First-principles data

Crystal  Space group  Method  Remark  net magnetic moment μ [μB per atom]  experiment
ThCr4La11N20  #5  DFT-r2SCAN  -  0.0  -
Li6AlTa24Se49  C2/m  r2SCAN+D4  -  0.0  -
Mg2Tb  #194  DFT-r2SCAN  4f moments left out  0.0  -
Sb2S3  #166  HSE06+D3  -  0.0  -
Ti3Lu2Rb2O10  #61  DFT-r2SCAN  -  0.0  -
PtFe3  #127  DFT-r2SCAN  -  2.3  PtFe3 (Cu3Au (L1_2) type, ordered, Pm-3m): saturation moment per atom 2.2 μB (extrapolated to 0 K, magnetization)
InAs  -  r2SCANh  -  0.0  -
ordered Ba0.5Sr0.5Be2N2  #140  r2SCAN+rVV10  -  0.0  -
Al4Cu4Si7Se10S8  #1  DFT-r2SCAN  -  0.0  -
Rh2Er3Ge2Si  #63  DFT-r2SCAN  4f moments left out  0.0  -
HfGaLaCaO6  #7  DFT-r2SCAN  -  0.0  -
CuCs2SbSe4  #70  r2SCAN+rVV10  -  0.0  -